Formula  Space group  Case  Functional  Remark  Result
CsErSiS₄  P2₁2₁2₁, orthorhombic  (010)-oriented surface, top layer half a plane of S, then S, from the bulk band edges  r2SCAN+rVV10  4f levels left out  electron affinity χ 2.88 eV
Ba₄Sr₈Ca  R-3m, rhombohedral  (10-11)-oriented surface, top layer Sr, then Ba, Sr, Sr, Ba, Sr and Ca  r²SCAN  -  vacuum work function 2.46 eV